First-principles data

We ran PBE on CaPbRu₂O₆ [#123] and found that its DOS near E_F (about ±0.2 eV) is 0.444 states/eV per atom, its spin polarization P close to the Fermi level is -4.67 % and its max. atomic spin moment m_s is 1.281 μB.
We ran PET-OMat-S (machine-learned potential) on InGaN₂ [#156] (P3m1 order with 12% unlike pairs) and found that its ΔE relative to the P3m1 ordered structure (25% unlike pairs) is 0.253 meV per atom.